## KTi2F7 (I4/mmm)
r2SCAN results
magnetic moment per atom: 0.00 μB/atom

## V4Pd21 (I4/m), double counting: fixed, bands: r2scan, kelvin: 600
r2SCAN+DMFT at 600 K with a fixed double counting, paramagnetic results
PM-state E_gap (DMFT): 0.0 eV
largest long-lived local moment along one axis in paramagnetic DMFT: 0.97 μ_B
maximum instantaneous local moment along a single axis (DMFT): 2.12 μ_B

## RbPaS3 (Pm-3m), element: Rb
r2SCAN, harmonic results
r2SCAN-calculated lowest optical vibrational frequency at Γ (minus sign for imaginary modes): 60 cm^-1
frequency of the top phonon branch at Γ at the r2SCAN level, ignoring LO-TO splitting: 280 cm^-1
r2SCAN frequency of the softest cell-doubling mode (imaginary shown as negative): -15 cm^-1
wavenumber of the largest imaginary mode at the r²SCAN level (written as negative, 0 if absent): -15 cm^-1
ω_max (r2SCAN): 436 cm^-1
r2SCAN octahedral tilt mode frequency (negative if imaginary): -15 cm^-1

## AlRuO4 (P2/c)
r2SCAN results
remark: not an altermagnet
spin polarisation of the current along its most favourable direction: 0.00 %
maximum altermagnetic splitting ΔE_max: 0.00 eV
mean altermagnetic band splitting: 0.000 eV

## Nb3Mn2Pd (I41/amd)
r2SCAN results
mean atomic volume: 16.3 Å^3/atom

## TiV2In(311) surface (Fm-3m)
r2SCAN results
work function φ: 3.80 eV

## BaSrYTaO6 (P21)
r2SCAN results
bulk modulus K: 146 GPa

## Sc2In2N3 (P-3m1)
r2SCAN results
heat of formation: -1.22 eV/atom

## PtVSbS6 (P2/m)
r2SCAN+rVV10 results
density ρ: 5.04 g cm⁻³
energy above the lowest-energy combination of other phases: 15 meV per atom
atomisation energy per atom: 4.17 eV/atom

## MgTe (Pnnm)
r2SCAN+rVV10 results
density ρ: 3.74 g cm⁻³
atomisation energy per atom: 3.15 eV/atom
experimental value: MgTe (phase not stated): cohesive energy = 132 kcal/mol (four-coordinate structure); MgTe (wurtzite, P63mc): density = 3.85 g/cm³

## CrGa4Ge (I4/mcm)
r2SCAN results
heat of formation: 0.07 eV/atom

## MoBr2F (C2/c)
a test of r2SCAN+U+rVV10's magnetic order (no splitting calculated) results
remark: not an altermagnet
HSE06 mean altermagnetic band splitting: 0.000 eV

## BaFe2O3(OH)2·9H2O (P-1)
r2SCAN+U+rVV10 results
density ρ: 2.59 g cm⁻³
energy above the lowest-energy combination of other phases: 41 meV per atom

## Cd2Nb2O7 (Fd-3m)
r2SCAN results
heat of formation: -2.36 eV/atom

## Ag3Ni2O6 (P63/mcm), (0001) surface
r2SCAN results
E_surf: 0.54 J m-2

## ZnGaSe2 (I-42m)
r2SCAN+rVV10 results
mean atomic volume: 24.8 Å^3/atom